Calculated properties

Compound; Symmetry; Case; Theory; Result
LaRu3SiSb; P-6m2; (11-20) surface, 5.7 Å film; GGA-PBEsol; surface energy 1.58 J/m2
gallium aluminum phosphide (GaAl₂P₃); #156; (112̄0) face, 3.9 Å film; HSE06@PBE; calculated smallest direct gap 3.038 eV